First-principles data

crystal	symmetry	case	method	result	experiment
Ca₄Ir₃O₁₀	P2₁/c, No. 14	-	r2SCAN meta-GGA	density 7.02 g/cm³; energy above competing phases 124 meV/atom; cohesive energy 5.36 eV/atom; states at Fermi level 0.31 per eV per atom	-
α-NaFeO2-type KBiSe₂	-	-	r2SCAN meta-GGA	density 5.51 g/cm³; energy above competing phases -59 meV/atom; cohesive energy 2.97 eV/atom	-
Ca2Ir2O7	Fd-3m	-	r2SCAN meta-GGA	density 7.24 g/cm³; energy above competing phases -12 meV/atom; cohesive energy 5.26 eV/atom; states at Fermi level 0.45 per eV per atom	-
usovite (Ba₂CaMgAl₂F₁₄)	-	-	r2SCAN+rVV10	density 4.33 g/cm³; energy above competing phases -11 meV/atom; cohesive energy 5.54 eV/atom	density 4.18 g/cm³ (usovite, measured specific gravity)
La2Au5Sn3	C2/c	-	r2SCAN meta-GGA	density 11.26 g/cm³; energy above competing phases 20 meV/atom; cohesive energy 4.12 eV/atom; states at Fermi level 0.45 per eV per atom	-
SrBrCl	F-43m	-	r2SCAN meta-GGA	density 3.60 g/cm³; energy above competing phases 44 meV/atom; cohesive energy 4.09 eV/atom	-
FeOCl-type ZrNI	-	-	r2SCAN+rVV10	density 5.30 g/cm³; energy above competing phases -130 meV/atom; cohesive energy 5.74 eV/atom	density 5.31 g/cm³ (FeOCl type, X-ray density, X-ray powder diffraction)
TiNbC₂	R3̄m, No. 166	-	DFT (PBEsol)	density 6.53 g/cm³; energy above competing phases 5 meV/atom; states at Fermi level 0.31 per eV per atom	-
GeSi₂₃O₄₈	Cmmm, No. 65	NM calculation	r2SCAN meta-GGA	density 4.36 g/cm³; cohesive energy 6.24 eV/atom	-
Sr₂Cu₂ZrS₅	C2/m, No. 12	-	r2SCAN meta-GGA	density 4.44 g/cm³; energy above competing phases -40 meV/atom; cohesive energy 4.83 eV/atom	-
Rh₇Bi₄S₄	C2/m, No. 12	-	r2SCAN+rVV10	density 9.82 g/cm³; energy above competing phases 17 meV/atom; cohesive energy 4.62 eV/atom; states at Fermi level 0.50 per eV per atom	-
AgFeMo₂O₈	C2/c, No. 15	-	r2SCAN+rVV10	density 4.72 g/cm³; energy above competing phases 35 meV/atom; cohesive energy 5.36 eV/atom	-
PbBi₂Po₂S₂	R3̄m, No. 166	-	r2SCAN+rVV10	density 8.46 g/cm³; energy above competing phases 2 meV/atom; cohesive energy 3.11 eV/atom	-
SmRh₃Ge₂	Imma, No. 74	-	r2SCAN meta-GGA	density 9.89 g/cm³; energy above competing phases -29 meV/atom; states at Fermi level 0.15 per eV per atom	-
ScRu₂Sb	Fm3̄m, No. 225	-	r2SCAN meta-GGA	density 9.59 g/cm³; energy above competing phases -97 meV/atom; cohesive energy 5.45 eV/atom; states at Fermi level 0.04 per eV per atom	-
AgZnGaS₃	Cm, No. 8	-	r2SCAN meta-GGA	density 4.49 g/cm³; energy above competing phases 22 meV/atom; cohesive energy 3.39 eV/atom	-
Y2Cu2Ag	Cmmm	-	r2SCAN meta-GGA	density 6.73 g/cm³; energy above competing phases 7 meV/atom; cohesive energy 4.05 eV/atom; states at Fermi level 0.67 per eV per atom	-
fresnoite-type Rb₂V₃O₈	-	-	r2SCAN meta-GGA	density 3.39 g/cm³; energy above competing phases -21 meV/atom; cohesive energy 5.53 eV/atom	-
MgSc2Te4	C2/m	-	r2SCAN+rVV10	density 5.14 g/cm³; cohesive energy 4.20 eV/atom	-
BaRh₃Si₂	Imma, No. 74	-	r2SCAN meta-GGA	density 8.11 g/cm³; energy above competing phases -43 meV/atom; cohesive energy 5.49 eV/atom; states at Fermi level 0.33 per eV per atom	-
SrTi₂Nb₂O₆	P4/mmm, No. 123	-	r2SCANh	density 5.80 g/cm³; energy above competing phases 40 meV/atom	-
Heusler Co₂MnGa	Fm3̄m, No. 225	-	r2SCAN meta-GGA	density 8.81 g/cm³; energy above competing phases 2 meV/atom; cohesive energy 4.09 eV/atom; states at Fermi level 0.59 per eV per atom	-
antipovite (Cu₅O₂(PO₄)₂)	-	-	r2SCAN meta-GGA	density 4.63 g/cm³; energy above competing phases 6 meV/atom; cohesive energy 4.66 eV/atom	-
Ca₂ZnAs₂	Cmc2₁, No. 36	-	r2SCAN meta-GGA	density 4.14 g/cm³; energy above competing phases -69 meV/atom; cohesive energy 3.44 eV/atom	-